Simulation summary

Calculations on an O atom (bonded to 2 In and 2 Zn; 3.80 Å from the defect) at an O vacancy holding one H (charge -1; as H on metal; the missing O was bonded to 3 In and 1 Zn; nearest metals Zn at 1.6 Å, In at 2.0 Å, In at 2.3 Å, In at 2.5 Å and Ga at 3.6 Å) in glassy InGaZnO4 with HSE06 on r²SCAN geometries (remark: such values missed their lab check; a learned potential made the glass; metals trap two of the electrons, and in HSE06 such forms are almost never as stable as charge +1) yield a C_Q(¹⁷O) of -1.47 MHz.